SevenNet-0+D3(BJ) (machine-learned potential) gives CsZnCoH6 in P312 a shear modulus (VRH average) of 12.10 GPa, a polycrystalline Young's modulus (Hill) of 31.33 GPa, an elastic stiffness c11 of 68.05 GPa, an elastic stiffness c12 of 38.35 GPa, an elastic stiffness c13 of 8.89 GPa and an elastic stiffness c33 of 24.70 GPa. SOGGA gives Fe1 N2 Zr4 in Cmcm (spins alternating (001) planes) (remark: doubtful: it includes the strain energy of another functional's geometry) an energy relative to the ferromagnetically initialized state of 0.57 meV per Fe atom. PBEsol predicts that ordered Hf₂.₅Zr₀.₅O in C2 has an E_form of -1.47 eV atom⁻¹. PBEsol+SOC gives Bi1 Cu1 Fe1 in P4/nmm (-0.8% uniaxial strain along [001]) an average DOS within approximately ±0.2 eV of the Fermi level of 0.460 states/eV per atom, a maximum atom-resolved spin moment of 2.471 μ_B and a maximum absolute site-resolved orbital moment m_orb of 0.116 μ_B. TM predicts that TiCo5Al4 in P4/mmm (remark: doubtful) has a R(589 nm) of 47.51 %, a refractive index at a wavelength of 589 nm of 3.381, a k (589 nm) of 2.563, a refractive index at a wavelength of 193 nm of 1.952 and a k (193 nm) of 2.324. GW (G0W0@r2SCAN) predicts that SnSi4O9 in C2 (at 3 GPa) has a calculated lowest direct bandgap of 5.450 eV. TPSS predicts that IrNi4Ag in P3m1 has an average DOS within approximately ±0.2 eV of the Fermi level of 1.489 states/eV per atom, a spin polarization near the Fermi level of -60.83 % and a maximum atom-resolved spin moment of 0.731 μ_B. r2SCAN predicts that O2 Ru1 in P4₂/mnm (+4.5% shear strain between [100] and [001]) has an average nearest-neighbor distance ⟨dNN⟩ of 1.937 Å, a shortest O–neighbor distance in the first coordination shell of 1.937 Å and a maximum distance from O to its first-shell neighbors of 1.999 Å.